Computed values

Task: estimate the AM05 result for TaPt6Sn (P4/mmm).
Answer: D(E) averaged from about 0.2 eV below to about 0.2 eV above E$_F$ 0.526 states/eV per atom

Q: What does LDA give for Fe$_6$InSb (#123)?
A: The D(E) averaged from about 0.2 eV below to about 0.2 eV above E$_F$ is 0.950 states/eV per atom, the spin polarization near the Fermi level is -72.04 %, the maximum spin magnetic moment on a single atom is 2.254 μ_B, the magnetocrystalline anisotropy energy (MAE, easy axis positive) is 0.007 meV atom⁻¹, the magnetocrystalline anisotropy constant K (K > 0 for an easy axis) is 0.093 MJ/m³ and the local orbital moment on the most magnetic species is 0.064 μ_B.

Q: What does r²SCAN give for CoF$_6$Sc (#148) (lattice fixed to that of TlCoF$_6$) (remark: doubtful: the average over energy may be far from the value at the Fermi level itself, and can even change the other way)?
A: The D(E) averaged from about 0.2 eV below to about 0.2 eV above E$_F$ is 0.658 states/eV per atom.

Task: estimate the PBEsol result for N$_4$NbRu$_2$V (#156).
Answer: D(E) averaged from about 0.2 eV below to about 0.2 eV above E$_F$ 0.621 states/eV per atom

Task: estimate the PBEsol result for InO$_6$V$_2$ (#12).
Answer: D(E) averaged from about 0.2 eV below to about 0.2 eV above E$_F$ 0.376 states/eV per atom, spin polarization near the Fermi level 88.45 % and maximum spin magnetic moment on a single atom 0.499 μ_B

Q: What does r2SCAN+SOC give for Ti3Si (Fm-3m)?
A: The D(E) averaged from about 0.2 eV below to about 0.2 eV above E$_F$ is 0.522 states/eV per atom, the maximum spin magnetic moment on a single atom is 1.195 μ_B and the maximum absolute local orbital moment is 0.014 μ_B.

Task: estimate the vdW-DF-cx result for B$_2$NbZr (#38).
Answer: D(E) averaged from about 0.2 eV below to about 0.2 eV above E$_F$ 0.384 states/eV per atom and average Fermi velocity 4.748 10⁵ m/s

Task: estimate the r²SCAN result for Au$_2$In$_3$Sb$_2$ (#42) (lattice fixed to that of Au$_2$In$_3$Bi$_2$).
Answer: D(E) averaged from about 0.2 eV below to about 0.2 eV above E$_F$ 0.431 states/eV per atom